formula & symmetry & case & functional & result \\
\hline
CoPd2CuO & P4/mmm & - & PBEsol+SOC & calculated band gap 0.00 eV \\
Ti3PtC2 & No. 194 & neutral titanium vacancy (VTi) (6-fold site), vs. pure elements, 48 atoms/cell & MACE-MPA-0 (machine-learned potential) & ΔE_f 6.22 eV \\